r2SCAN+rVV10 predicts that a polar Pca2_1 Hf0.5Zr0.5O2(001) slab between the (110) faces of two molybdenum electrodes shorted together (8-cation-plane ordered-alloy film, bcc Mo electrodes strained to the film's in-plane lattice, abrupt monodomain model, P referenced to cubic fluorite, P pointing up (bottom to top), one O interstitial between cation planes 2 and 3 counted from the bottom, 1 per 79 Å², charge-neutral supercell, layers numbered from the interface P points away from) (remark: not checked against measurements) has a density of states at the Fermi level in cation plane 7 of 0.0087 per eV per cation and a density of states at the Fermi level in cation plane 8 of 0.17 per eV per cation.
HSE06 ΔSCF predicts that a Si atom (bonded to 4 Si at 2.34 to 2.37 Å; 2.6 Å from the defect's centre; 7.5 Å into the Si from the other interface) at interstitial H (charge -1; 7.9 Å into the Si from the interface) in a stack of Si4O5N2 film on the Si(001) substrate (remark: atoms' shifts narrowly missed their lab check; one small model of the interface; the frozen core made Si's shifts 12% too large in test molecules) has a core-level Si 2p binding-energy shift (relative to the same atom without the defect) of -0.62 eV.
harmonic transition-state theory on rev-vdW-DF2 gives the reaction Al(CH3CH(CH2)CH3)3* → Al(CH3CH(CH2)CH3)2* + CH3CH(CH2)CH3* on Al/Sc-terminated Al3Sc(111) precovered with 2.5 (Cp) per nm² (supercell area of 2.03 nm²) (remark: this method missed its lab check on clean surfaces' barriers; the surface itself rearranges; any barrier to entering the layer is left out; may be too fast, as any rise to the separated fragments isn't counted) a log10 of the reaction probability per collision from the gas (300 °C, if the layer doesn't block it) of -6.4.
binary-encounter-Bethe (BEB) theory on Hartree-Fock orbitals with an ωB97M-V threshold gives gaseous HfCl4(NMe3) (name: tetrachloro(trimethylamine)hafnium) (remark: not checked against measurements) a total electron-impact ionization cross section at 12 eV of 0.180 Å².